Computed values

| Formula | System | Theory | Remark | Formation plus migration energy for long-range diffusion, from the lowest-energy site, charge state +1 [eV] |
|---|---|---|---|---|
| interstitial H in amorphous In2O3 (in cells of 150 atoms) | structure 4, 150 atoms per cell, E_F = E_C, μ = ½E(H2) | DD-PBE0 | a learned potential made the glass; the activation energy is too high, to judge by measurements on In-Ga-Zn oxides | -0.14 |
| interstitial H in amorphous SnO2 | 156-atom sample no. 1, Fermi level at the conduction band minimum, against ½H2 | HSE06 (relaxed in HSE06) | a learned potential made the glass; the activation energy is too high, to judge by measurements on In-Ga-Zn oxides | -0.39 |
| interstitial H in a non-crystalline In-Ga-Zn mixed oxide (In:Ga:Zn = 1:4:1 by moles of metal) | structure 6, 174 atoms per cell, E_F = E_C, μ = ½E(H2) | DD-PBE0 | a learned potential made the glass; the activation energy is too high, to judge by measurements | 1.16 |
| interstitial H in amorphous In-Zn oxide (In:Zn = 1:2) | 156-atom sample no. 7, Fermi level at the conduction band minimum, against ½H2 | r²SCAN | a learned potential made the glass; the activation energy is too high, to judge by measurements; corrected for the glass's own relaxation | -0.44 |
| interstitial H in a non-crystalline In-Ga-Zn mixed oxide (In:Ga:Zn = 3:1:1 by moles of metal) | structure 7, 168 atoms per cell, E_F = E_C, μ = ½E(H2) | HSE06 (relaxed in HSE06) | a learned potential made the glass; the activation energy is too high, to judge by measurements | -0.18 |
| interstitial H in a non-crystalline In-Sn-Zn mixed oxide (In:Sn:Zn = 4:1:1 by moles of metal) | structure 6, 150 atoms per cell, E_F = E_C, μ = ½E(H2) | HSE06 (relaxed in HSE06) | a learned potential made the glass; the activation energy is too high, to judge by measurements on In-Ga-Zn oxides | -0.02 |
| interstitial H in amorphous Sn-Zn oxide (Sn:Zn = 1:1) | 155-atom sample no. 5, Fermi level at the conduction band minimum, against ½H2 | HSE06 (relaxed in HSE06) | a learned potential made the glass; the activation energy is too high, to judge by measurements on In-Ga-Zn oxides | 0.16 |
| interstitial H in a non-crystalline In-Ga-Zn mixed oxide (In:Ga:Zn = 2:1:1 by moles of metal) | structure 5, 171 atoms per cell, E_F = E_C, μ = ½E(H2) | HSE06 (relaxed in HSE06) | a learned potential made the glass; the activation energy is too high, to judge by measurements | 0.18 |
| hydrogen interstitial defect in a-In-Ga-O, In/Ga = 1/1 | structure 2, 180 atoms per cell, E_F = E_C, μ = ½E(H2) | HSE06 (relaxed in HSE06) | a learned potential made the glass; the activation energy is too high, to judge by measurements | 0.27 |
| H_i in amorphous InGaZnO4 generated with a cooling rate of 270 K/ps | sample-averaged, E_F = CBM, ½H2 reference | HSE | a learned potential made the glass; the activation energy is too high, to judge by measurements | 0.22 |
| interstitial H in amorphous In-Ga-Mg oxide (In:Ga:Mg = 1:1:1) | 154-atom sample no. 2, Fermi level at the conduction band minimum, against ½H2 | HISS | a learned potential made the glass; the activation energy is too high, to judge by measurements on In-Ga-Zn oxides | 1.01 |